Simulation summary

r²SCAN+D4 run on Bi2GeTe4 (R3m) finished: crystal density = 7.20 g/cm^3, E_hull (compound itself excluded from the hull) = 35 meV atom⁻¹ [lab value: Bi2GeTe4 (trigonal, R-3m): density = 7.512 g/cm³ (calculated from X-ray cell)]
DFT (r2SCAN) run on Au4Si4Y3 (Immm) finished: crystal density = 8.96 g/cm^3, E_hull (compound itself excluded from the hull) = -18 meV atom⁻¹, atomisation energy per atom = 4.85 eV atom⁻¹, DOS at EF = 0.31 per eV per atom
DFT (r2SCAN) run on zirconium tetrafluoride (P21/c) finished: crystal density = 4.62 g/cm^3, E_hull (compound itself excluded from the hull) = -1166 meV atom⁻¹, atomisation energy per atom = 5.89 eV atom⁻¹ [lab value: ZrF4 (C2/c): density = 4.6 g/cm³ (289 K), cohesive energy = 5.85 eV per atom (heats of formation)]
r²SCAN+rVV10 run on stibnite Sb2S3 (Pnma) finished: crystal density = 4.57 g/cm^3, E_hull (compound itself excluded from the hull) = -68 meV atom⁻¹, atomisation energy per atom = 3.28 eV atom⁻¹ [lab value: density = 4.64 g/cm³ (orthorhombic), cohesive energy = 3.12 eV per atom (heats of formation)]